| compound | system | theory | remark | result |
|---|---|---|---|---|
| Mo(110)-(2×1)-O (0.5 ML, threefold hollow sites) | tetrakis(dimethylamido)hafnium adsorbed on a full inhibitor layer of butanethiol (bound by BuSH → C4H9S* + ½ H2; 5.0 per nm²), less one molecule per cell,, lateral cell area: 1.82 nm² | r2SCAN+rVV10 | not checked against measurements; the reference layer relaxed to a lower form | molecular ΔE_ads (negative for binding) -0.72 eV |
| amorphous SiO2 with 4.1×10¹⁴ OH/cm² | reaction O-H* + SiH2I2 → O-SiH2I* + HI at a full inhibitor layer of (dimethylamino)trimethylsilane (bound by SiMe3(NMe2) + H* → SiC3H9* + C2H7N; 2.8 per nm²), less one molecule per cell,, lateral cell area: 1.45 nm² | HSE06-D3(BJ)//r2SCAN+rVV10 | not checked against measurements; from a constrained structure, not a true saddle; one patch of a glass that a learned potential made; the slab has a lower form | ETS − E(separated reactants) 0.24 eV; activation barrier from the adsorbed state 0.94 eV; ΔE‡ shift of the TS level by the inhibitor (inhibited − uninhibited, best site on each) 0.15 eV |
| amorphous HfO2 with 6.7×10¹⁴ OH/cm² | HfCl4 adsorbed on a full inhibitor layer of benzoic acid (bound by PhCOOH + OH* → C7H5O2* + H2O; 5.0 per nm²), less one molecule per cell,, lateral cell area 1.19 nm², under 10 Pa of gas | transition-state theory on HSE06-D3(BJ)//r2SCAN+rVV10 | not checked against measurements; one patch of a glass that a learned potential made; with estimated vibrations | log10 of the equilibrium fractional coverage by the intact molecule at 250 °C, ignoring reactions -7.1 |
| bare amorphous Al2O3 | reaction HfCl4 → HfCl3* + Cl* at a full inhibitor layer of aniline (bound by aniline → C6H6N* + H*; 2.7 per nm²), less one molecule per cell,, 1.11 nm² cell, gas at 10 Pa | transition-state theory on ωB97M-V//r2SCAN+rVV10 | not checked against measurements; one patch of a glass that a learned potential made; with estimated vibrations | Arrhenius parameter Ea for the rate constant from the adsorbed state at 250 °C 1.04 eV; log10 of the rate constant from the adsorbed state in s⁻¹ at 250 °C 3.1; lg(k_rev/s⁻¹), T = 250 °C 2.9; base-10 logarithm of the per-site forward rate in s⁻¹ at 250 °C, assuming no reverse reaction 3.1 |
| bare (110) face of tungsten | reaction [C6H5N]H* + Hf(NMe2)4 → [C6H5N]Hf(NMe2)3* + HNMe2 (Hf(NMe2)4 = tetrakis(dimethylamido)hafnium) at a full inhibitor layer of aniline (bound by aniline → C6H6N* + ½ H2; 2.7 per nm²), less one molecule per cell,, lateral cell area 1.48 nm², under 10 Pa of gas | transition-state theory on r2SCAN+rVV10 | not checked against measurements; with estimated vibrations | log10 of net reaction events per site per second at 150 °C, disregarding competing reactions 0.2; log10 of net reaction events per site per second at 250 °C, disregarding competing reactions -1.1; log10 of net reaction events per site per second at 350 °C, disregarding competing reactions -2.0 |
| β-Si3N4(0001) (surface groups per nm²: 6.0 Si-H, 6.0 NH) | tetrakis(dimethylamido)hafnium adsorbed, lateral cell area: 1.50 nm² | transition-state theory on r2SCAN+rVV10 | not checked against measurements | log10 of the rate constant for non-dissociative desorption in s⁻¹ at 150 °C 12.2 |
| bare (0001) face of cobalt | reaction Ru(tmm)(CO)3 → C7H5O3Ru* + H* (by C-H scission; Ru(tmm)(CO)3 = tricarbonyl(trimethylenemethane)ruthenium) at a full inhibitor layer of butanal (bound by butanal → C4H7O* + ½ H2; 6.1 per nm²), less one molecule per cell,, lateral cell area: 1.47 nm² | rev-vdW-DF2//r2SCAN+rVV10 | not checked against measurements; the inhibitors move aside, over an unknown barrier; the reference layer relaxed to a lower form | reaction energy from the separated reactants to the adsorbed products 1.18 eV |
| bare (0001) face of ruthenium | reaction Hf(NMe2)4 → C8H23HfN4* + H* (by C-H scission; Hf(NMe2)4 = tetrakis(dimethylamido)hafnium) at a full inhibitor layer of CF3C2H4SH (bound by CF3C2H4SH → C3H4SF3* + ½ H2; 5.7 per nm²), lateral cell area 1.57 nm², under 10 Pa of gas | transition-state theory on optB88-vdW//r2SCAN+rVV10 | not checked against measurements; a surface atom is drawn up, over an unknown barrier; from a constrained structure, not a true saddle; the final products' energy is unknown; with estimated vibrations | log10 of net reaction events per site per second at 150 °C, disregarding competing reactions -62.2; log10 of net reaction events per site per second at 250 °C, disregarding competing reactions -51.6; log10 of net reaction events per site per second at 350 °C, disregarding competing reactions -44.4 |
| native oxide of tungsten, modeled as amorphous WO3 with 4.1 OH per nm² | reaction [C4H9O3P]H* + MoO2Cl2 → [C4H9O3P]MoO2Cl* + HCl at a full inhibitor layer of butylphosphonic acid (bound by BuPO3H2 + OH* → PC4H10O3* + H2O; 1.4 per nm²), lateral cell area: 1.46 nm² | optB88-vdW//r2SCAN+rVV10 | not checked against measurements; one patch of a glass that a learned potential made | ETS − E(separated reactants) -0.23 eV; activation barrier from the adsorbed state 0.60 eV; reaction energy from the separated reactants to the adsorbed products -0.52 eV; energy of the separated products relative to the separated reactants -0.15 eV |
| bare (111) face of copper | (2,4-dimethylpentadienyl)(ethylcyclopentadienyl)ruthenium adsorbed on a full inhibitor layer of aniline (bound by aniline → C6H6N* + ½ H2; 5.4 per nm²), less one molecule per cell,, lateral cell area: 1.48 nm² | transition-state theory on optB88-vdW//r2SCAN+rVV10 | not checked against measurements; with estimated vibrations | log10 of the rate constant for non-dissociative desorption in s⁻¹ at 150 °C 10.6; log10 of the rate constant for non-dissociative desorption in s⁻¹ at 250 °C 12.2 |
| Cu2O(100) with 5.6 bridging OH per 100 Å² (model for the native oxide on copper) | reaction Si(nPr)(OMe)3 → Si(nPr)(OMe)2* + OMe* (with one of the surface's OH pulled off it and onto the Si in the product's settled form, so that the unit has no bond to the surface; Si(nPr)(OMe)3 = trimethoxy(propyl)silane), lateral cell area 1.43 nm², under 10 Pa of gas | transition-state theory on r2SCAN+rVV10 | this method missed its lab check on sticking probabilities; a lower path may exist; with estimated vibrations | log10(ν / s⁻¹) of the reaction out of the adsorbed state at 250 °C 10.7; log10 of the rate constant from the adsorbed state in s⁻¹ at 250 °C 0.8 |
| bare WC(0001) with an outermost W layer | reaction MoO2Cl2 → MoO2Cl* + Cl*, lateral cell area 0.88 nm², under 10 Pa of gas | transition-state theory on rev-vdW-DF2//r2SCAN+rVV10 | this method missed its lab check on sticking probabilities; a bond of the adsorbed molecule is much longer than in the gas; a lower, reacted state exists; a structure isn't fully relaxed; an upper limit; no saddle was found | log10 of net reaction events per site per second at 150 °C, disregarding competing reactions 4.3; log10 of net reaction events per site per second at 250 °C, disregarding competing reactions 4.2; log10 of net reaction events per site per second at 350 °C, disregarding competing reactions 4.2; log10 of net reaction events per site per second at 450 °C, disregarding competing reactions 4.1 |